{"compound": "free-standing (112) slab of tetragonal (P42/nmc) Hf0.5Zr0.5O2 with 8 cation layers", "system": "indexed on a 3.6 × 3.6 × 5.2 Å cell, Hf and Zr in alternate planes, with 4 H2O taken up on each face per 37 Å² cell", "method": "r2SCAN+rVV10", "remark": "this method missed its lab check; it may have no barrier to the lower form; only metastable", "surface formation energy (mean of both faces, relative to the crystal and free H2O at 0 K) [J m-2]": -0.63}
{"compound": "a free-standing (-101) film of 8 cation layers cut from monoclinic (P21/c) HfO2", "system": "with 2 × (O replaced by 2 F) on each face per 35 Å² cell", "method": "r2SCAN on r2SCAN+rVV10 geometries", "remark": "not checked against measurements", "surface formation energy (mean of both faces, relative to the crystal and free HF and H2O at 0 K) [J m-2]": -0.53, "E_rel w.r.t. bulk monoclinic P21/c, HF(g) and H2O(g) at 0 K [meV per cation]": -143.8, "oxygen-to-fluorine substitution energy of the bare film per O replaced by 2 F (reactant HF, byproduct H2O, negative if favorable) [eV]": -2.324, "magnitude of the vacuum-level offset between the two faces [eV]": 0.00}
{"compound": "free-standing (101) slab of tetragonal (P42/nmc) ZrO2 with 5 cation layers", "system": "indexed on a 3.6 × 3.6 × 5.2 Å cell, with 3 H2O taken up on each face per 45 Å² cell", "method": "one-shot HSE06 on r2SCAN+rVV10 orbitals and geometries", "remark": "the same calculation in r2SCAN+rVV10 missed its lab check", "surface formation energy (mean of both faces, relative to the crystal and free H2O at 0 K) [J m-2]": 0.03, "adsorption energy per H2O relative to the bare film (negative if favorable) [eV]": -1.072}